[RPBE on rescaled r2SCAN geometries] TiSi2 (space group Fddd), interstitial H, another low site, H next to 2 Si and 2 Ti, 1.50 Å from the nearest ideal Si site (remark: not checked against measurements): ΔE without ZPE vs. the lowest-energy r2SCAN site (H next to 2 Si and 2 Ti) = 0.09 eV
[r2SCAN+rVV10 on rescaled r2SCAN geometries] orthorhombic RhSi (space group No. 62), H_i defect, another low-lying interstitial site, hydrogen adjacent to 2 rhodium and 2 silicon atoms, 1.55 Å from the nearest rhodium position in the perfect crystal (remark: not checked against measurements): ΔE without ZPE vs. the lowest-energy r2SCAN site (H next to 3 Rh and 3 Si) = 0.10 eV
[RPBE on rescaled r2SCAN geometries] hexagonal Pd2Si (space group No. 189), O_i defect, a further low-energy defect structure, 2 Si adjacent to the O atom, which lies 1.75 Å from the closest ideal Si site (remark: not checked against measurements): relative energy (above r2SCAN's most stable site, which has O next to 2 Si, host Si displaced off the lattice sites; without zero-point energy) = 0.06 eV
[r2SCAN+rVV10 on rescaled r2SCAN geometries] cubic ScAl3 (space group No. 221), H_i defect, another low-lying interstitial site, hydrogen adjacent to 3 aluminum and 1 scandium atoms, 1.72 Å from the nearest aluminum position in the perfect crystal (remark: not checked against measurements): ΔE without ZPE vs. the lowest-energy r2SCAN site (H next to 2 Al and 2 Sc) = 0.01 eV
[r2SCAN] hexagonal AlTi2C (space group No. 194), H_i defect, another low-lying interstitial site, hydrogen adjacent to 3 aluminum and 2 titanium atoms, 1.76 Å from the nearest aluminum position in the perfect crystal (remark: not checked against measurements): ΔE without ZPE vs. the lowest-energy r2SCAN site (H next to 1 Al and 3 Ti) = 0.22 eV
[PBEsol on rescaled r2SCAN geometries] cubic Rh (space group No. 225), He_i defect, a further low-energy defect structure, 4 Rh adjacent to the He atom, which lies 1.65 Å from the closest ideal Rh site (remark: not checked against measurements): ΔE without ZPE vs. the lowest-energy r2SCAN site (He next to 6 Rh) = 0.21 eV
[r2SCAN+rVV10 on rescaled r2SCAN geometries] cubic Mo3Si (space group No. 223), F_i defect, another low-lying interstitial site, fluorine adjacent to 1 silicon and 3 molybdenum atoms, 1.35 Å from the nearest silicon position in the perfect crystal (remark: not checked against measurements): ΔE without ZPE vs. the lowest-energy r2SCAN site (F next to 1 Si and 3 Mo) = 0.03 eV
[PBEsol on rescaled r2SCAN geometries] orthorhombic MoN (space group No. 62), H_i defect, another low-lying interstitial site, hydrogen adjacent to 3 molybdenum and 4 nitrogen atoms, 1.73 Å from the nearest molybdenum position in the perfect crystal (remark: not checked against measurements): ΔE without ZPE vs. the lowest-energy r2SCAN site (H next to 3 Mo and 4 N) = -0.03 eV
[PBEsol on rescaled r2SCAN geometries] trigonal Ta2N (space group No. 162), Cl_i defect, another low-lying interstitial site, chlorine adjacent to 6 tantalum and 8 nitrogen atoms, 2.16 Å from the nearest tantalum position in the perfect crystal (remark: not checked against measurements; the lowest interstitial has a host atom off its site, which may take a high barrier to reach): relative energy E_rel with respect to the site most favoured by r2SCAN (Cl with 6 Ta and 1 N neighbours, host N pushed off its lattice site, no zero-point correction) = 0.44 eV
[RPBE on rescaled r2SCAN geometries] NiAl (space group Pm-3m), interstitial C, another low site, C next to 2 Al and 4 Ni, 1.43 Å from the nearest ideal Al site (remark: not checked against measurements): ΔE without ZPE vs. the lowest-energy r2SCAN site (C next to 2 Ni and 4 Al) = 0.00 eV
[r2SCAN+rVV10 on rescaled r2SCAN geometries] tetragonal Al2Cu (space group No. 140), I_i defect, alternative low-energy site, I kicks out a host Al atom and occupies its site, coordinated by 4 Cu and 12 Al, 0.18 Å from the nearest ideal Al position, with host Al displaced off-lattice (remark: not checked against measurements; the small cell strains the interstitial, raising its energy): relative energy (above r2SCAN's most stable site, which has I next to 8 Al and 4 Cu, host Al displaced off the lattice sites; without zero-point energy) = 0.02 eV
[r2SCAN] Mo3Al (space group Pm-3n), interstitial H, another low site, H next to 4 Mo, 1.75 Å from the nearest ideal Mo site (remark: not checked against measurements): ΔE without ZPE vs. the lowest-energy r2SCAN site (H next to 3 Mo and 1 Al) = 0.05 eV